Computed values

Sr2ZnNSb (P21/m, monoclinic) | MGGAC | mean electron effective mass 0.67 electron masses
Pb2LaNbO6 (C2/m, monoclinic) | vdW-DF2 | mean electron effective mass 0.38 electron masses
BiTaO4 (P2/c) | r2SCAN+rVV10 | mean electron effective mass 1.60 electron masses
MgSiO3 (P21/c, monoclinic), +1% isotropic strain within the (100) plane | EV93 | mean electron effective mass 0.45 electron masses